Calculated properties

We ran r2SCAN+U on Rb2VO(P2O7) in P212121 and found that its effective density of states for holes at T = 300 K is 9.2e+20 cm⁻³, its separation of the two highest valence bands in the VBM spin channel is 0.00 eV and its energy spacing ΔE between the α- and β-spin valence-band tops is 1.43 eV.
When La3NpO7 in P-1 is calculated with r2SCAN, the effective density of states for holes at T = 300 K is 2.8e+20 cm⁻³, the separation of the two highest valence bands in the VBM spin channel is 0.12 eV and the energy spacing ΔE between the α- and β-spin valence-band tops is 1.78 eV.